Compound & Space group & Theory & Remark & Harmonic mean of the directional hole effective masses [mₑ] \\
\hline
Na$_2$ZrCl$_6$ & I4/m, tetragonal & r²SCAN & doubtful & 2.368 \\
GaAlB$_2$N$_4$ & Cm, monoclinic & r²SCAN & - & 0.808 \\
Na$_3$Ag$_3$Sb$_2$ & R$\bar{3}$m, rhombohedral & LDA & doubtful: the gap is so narrow that the bands may be inverted & 0.247 \\
Sr$_2$LaTaO$_6$ & C2/m, monoclinic & HLE16 & doubtful & 5.719 \\